DFT results

HSE06 on r2SCAN geometries gives SrF2 (space group Fm-3m, no. 225) (fluorite lattice, pulled along [111], free to deform laterally and in shear) (remark: on a coarse k-mesh that may miss the band edges) a band gap at the r2SCAN maximum stress of 8.69 eV.
HSE06 on r2SCAN geometries predicts that InP (space group P6_3mc, no. 186) (WZ, [2-1-10] tension, other σ_ij = 0) (remark: on a coarse k-mesh that may miss the band edges) has a band gap at the r2SCAN maximum stress of 0.62 eV.
r²SCAN predicts that ZrO2 (space group P4_2/nmc, no. 137) (tetragonal polymorph, stretched along [110] under uniaxial stress) (remark: on a k-mesh that may miss the band edges; past the first instability in r2SCAN) has a calculated bandgap under a tensile strain of 35% of 0.78 eV, a calculated bandgap under a tensile strain of 37.5% of 0.54 eV, a calculated bandgap under a tensile strain of 40% of 0.31 eV, a calculated bandgap under a tensile strain of 42.5% of 0.10 eV, a calculated bandgap under a tensile strain of 45% of 0.00 eV and a calculated bandgap under a tensile strain of 47.5% of 0.00 eV.
HSE06 on r2SCAN geometries predicts that BN (space group P6_3mc, no. 186) (WZ, [2-1-10] tension, other σ_ij = 0) (remark: past the first instability in r2SCAN; on a coarse k-mesh that may miss the band edges) has a band gap at the r2SCAN maximum stress of 3.87 eV.
r²SCAN predicts that (100) cleavage of BaZrO3 (space group Pm-3m, no. 221) (cubic perovskite, cut between planes 2.10 Å apart, Zr–O-terminated on one side and Ba–O-terminated on the other) (remark: on a k-mesh that may miss the band edges) has a calculated energy gap E_g with the separation across the cleavage plane rigidly increased by 0.15 Å of 3.63 eV, a calculated energy gap E_g with the separation across the cleavage plane rigidly increased by 0.3 Å of 3.55 eV, a calculated energy gap E_g with the separation across the cleavage plane rigidly increased by 0.45 Å of 3.48 eV, a calculated energy gap E_g with the separation across the cleavage plane rigidly increased by 0.6 Å of 3.40 eV, a calculated energy gap E_g with the separation across the cleavage plane rigidly increased by 0.8 Å of 3.30 eV and a calculated energy gap E_g with the separation across the cleavage plane rigidly increased by 1.05 Å of 3.21 eV.
HSE06 on r2SCAN geometries gives AlN (space group F-43m, no. 216) ([111] tensile deformation with full transverse and shear relaxation) (remark: on a coarse k-mesh that may miss the band edges) a band gap at the r2SCAN maximum stress of 3.59 eV.
r²SCAN gives ZnO (space group P6_3mc, no. 186) (WZ, [2-1-13] tension, other σ_ij = 0) (remark: on a k-mesh that may miss the band edges) a calculated bandgap under a tensile strain of 20.3% of 0.85 eV and a calculated bandgap under a tensile strain of 20.6% of 0.89 eV.
HSE06 on r2SCAN geometries gives CdTe (space group F-43m, no. 216) (hydrostatic tensile loading) (remark: past the first instability in r2SCAN; on a coarse k-mesh that may miss the band edges) a band gap at the r2SCAN maximum stress of 0.28 eV.
r²SCAN predicts that (211) cleavage of CaO (space group Fm-3m, no. 225) (cleaved between atomic layers 0.98 Å apart, each surface terminated by both Ca and O) (remark: on a k-mesh that may miss the band edges) has a calculated energy gap E_g with the separation across the cleavage plane rigidly increased by 1.4 Å of 2.08 eV, a calculated energy gap E_g with the separation across the cleavage plane rigidly increased by 1.9 Å of 1.18 eV, a calculated energy gap E_g with the separation across the cleavage plane rigidly increased by 2.6 Å of 0.38 eV and a calculated energy gap E_g with the separation across the cleavage plane rigidly increased by 3.6 Å of 0.00 eV.
r²SCAN gives NaCl (space group Fm-3m, no. 225) (under (111)[11-2] shear, all other stress components relaxed) (remark: on a k-mesh that may miss the band edges) a calculated bandgap under a shear strain of 0% of 6.02 eV, a calculated bandgap under a shear strain of 1.4% of 5.99 eV, a calculated bandgap under a shear strain of 3.5% of 5.95 eV, a calculated bandgap under a shear strain of 7% of 5.87 eV, a calculated bandgap under a shear strain of 10.5% of 5.78 eV and a calculated bandgap under a shear strain of 14% of 5.67 eV.
r²SCAN predicts that Si (space group P6_3/mmc, no. 194) (hexagonal-diamond structure, in shear on (0001) along [2-1-10], other stresses relaxed) (remark: on a k-mesh that may miss the band edges) has a calculated bandgap under a shear strain of 0% of 0.62 eV, a calculated bandgap under a shear strain of 1.4% of 0.61 eV, a calculated bandgap under a shear strain of 3.5% of 0.56 eV, a calculated bandgap under a shear strain of 7% of 0.43 eV, a calculated bandgap under a shear strain of 10.5% of 0.22 eV and a calculated bandgap under a shear strain of 14% of 0.00 eV.
r2SCAN+rVV10 gives cleavage on the (10-10) plane of HfSe2 (space group P-3m1) (1T polytype, cut between atomic planes 1.08 Å apart, with Se outermost on both sides) (remark: on a k-mesh that may miss the band edges) a calculated energy gap E_g with the separation across the cleavage plane rigidly increased by 1.05 Å of 0.80 eV, a calculated energy gap E_g with the separation across the cleavage plane rigidly increased by 1.4 Å of 0.81 eV, a calculated energy gap E_g with the separation across the cleavage plane rigidly increased by 1.9 Å of 0.82 eV, a calculated energy gap E_g with the separation across the cleavage plane rigidly increased by 2.6 Å of 0.83 eV and a calculated energy gap E_g with the separation across the cleavage plane rigidly increased by 3.6 Å of 0.84 eV.
r²SCAN predicts that (110) cleavage of LiF (space group Fm-3m, no. 225) (cleaved between atomic layers 1.41 Å apart, each surface terminated by both Li and F) (remark: on a k-mesh that may miss the band edges) has a calculated energy gap E_g with the separation across the cleavage plane rigidly increased by 0.55 Å of 9.00 eV.
r²SCAN predicts that (111) cleavage of ZnTe (space group F-43m, no. 216) (cleaved between atomic layers 2.65 Å apart, one surface Zn-terminated and the other Te-terminated) (remark: on a k-mesh that may miss the band edges) has a calculated energy gap E_g with the separation across the cleavage plane rigidly increased by 1.05 Å of 0.45 eV, a calculated energy gap E_g with the separation across the cleavage plane rigidly increased by 1.4 Å of 0.00 eV, a calculated energy gap E_g with the separation across the cleavage plane rigidly increased by 1.9 Å of 0.00 eV, a calculated energy gap E_g with the separation across the cleavage plane rigidly increased by 2.6 Å of 0.00 eV and a calculated energy gap E_g with the separation across the cleavage plane rigidly increased by 3.6 Å of 0.00 eV.